Computed values

[transition-state theory on ωB97M-V//r2SCAN+rVV10 with a CCSD(T) cluster correction] Si(111) capped by a monolayer of H, one on each topmost Si, etch step (*Si)SiF3 + H2O(g) → *SiH + SiF3(OH)(g) (H2O breaking the last Si-Si back bond), simulation cell with a 1.15 nm² cross-section parallel to the surface (remark: r2SCAN+rVV10 missed its lab check on barriers): log10 of the rate per vacant site in s⁻¹ for barrier crossing from the gas phase, 1 Torr and 25 °C = -22.8, log10 of the rate per vacant site in s⁻¹ for barrier crossing from the gas phase, 1 Torr and 250 °C = -12.0, log10 of the rate per vacant site in s⁻¹ for barrier crossing from the gas phase, 1 Torr and 600 °C = -6.1, log10 of the rate constant (s⁻¹) from the adsorbed state at 25 °C = -16.1, log10 of the rate constant (s⁻¹) from the adsorbed state at 250 °C = -4.4
[transition-state theory on HSE06-D3(BJ)//r2SCAN+rVV10 with a ωB97M-V cluster correction] SiO2 (amorphous, OH surface density 4.1/nm²), etch step (*O)2SiF2 + CF4(g) → (*O)SiF3 + *OCF3 (CF4 breaking the Si-O back bond; once the site has reacted with 1 HF), Si site with initial bond lengths Si-F 1.57, 1.58 Å and Si-O 1.60, 1.61 Å, breaking the 1.61 Å bond, 1.45 nm² cell (remark: r2SCAN+rVV10 missed its lab check on barriers; one patch of a glass that a learned potential made; one site of one small amorphous model; the surface is metastable, as it has a lower form): base-10 logarithm of the reaction rate in s⁻¹ per unoccupied site, starting from the gaseous reactant at 1 Torr and 25 °C = -47.6, base-10 logarithm of the reaction rate in s⁻¹ per unoccupied site, starting from the gaseous reactant at 1 Torr and 250 °C = -26.4, base-10 logarithm of the reaction rate in s⁻¹ per unoccupied site, starting from the gaseous reactant at 1 Torr and 600 °C = -15.0, log10 of the rate constant in s⁻¹ for reaction from the adsorbed state at 25 °C = -40.0, log10 of the rate constant in s⁻¹ for reaction from the adsorbed state at 250 °C = -17.8